| Compound | Symmetry | System | Theory | Work function φ [eV] |
|---|---|---|---|---|
| monoclinic Cr4As3(001) surface | Cm, No. 8 | terminated by As over Cr | r2SCAN | 4.8 |